Calculated properties

Calculations on an O atom (bonded to 3 Ga at 1.84 to 1.95 Å) in low-density a-InGaZnO4 model with ρ = 5.53 g·cm⁻³ (pristine structure from quench run 1) with r²SCAN (remark: such values missed their lab check; a learned potential made the glass) yield a ¹⁷O quadrupole coupling constant (C_Q) of 6.10 MHz and an EFG asymmetry parameter η of 0.31. Calculations on an O atom (of a hydroxyl; neighbours Zn at 1.93 Å (which has 4 O), Zn at 2.20 Å (4 O), In at 2.37 Å (3 O); H at 0.994 Å; 0.99 Å from the defect) at interstitial H (charge -1; as a hydroxyl; nearest metals Zn at 2.5 Å, Zn at 2.5 Å, In at 2.6 Å, In at 2.9 Å and In at 3.0 Å) in In-Ga-Zn oxide (amorphous, 4:2:3 metal atomic ratio) with r²SCAN (remark: such values missed their lab check; a learned potential made the glass; it may ionize in a larger cell; metals trap two of the electrons, and in HSE06 such forms are almost never as stable as charge +1) yield a ¹⁷O quadrupole coupling constant (C_Q) of -4.44 MHz and an EFG asymmetry parameter η of 0.32. With LAK on r²SCAN geometries, we obtain for an O atom (bonded to 1 In, 1 Ga and 1 Zn; 2.77 Å from the defect) at interstitial H (charge -1; as a hydroxyl; nearest metals Zn at 2.3 Å, In at 2.5 Å, Zn at 2.5 Å, In at 2.6 Å and Ga at 2.7 Å) in In-Ga-Zn oxide (amorphous, 2:1:2 metal atomic ratio) (remark: such values missed their lab check; a learned potential made the glass; it may ionize in a larger cell; metals trap two of the electrons, and in HSE06 such forms are almost never as stable as charge +1; includes a lasting rearrangement of the glass) a ¹⁷O quadrupole coupling constant (C_Q) of 5.04 MHz.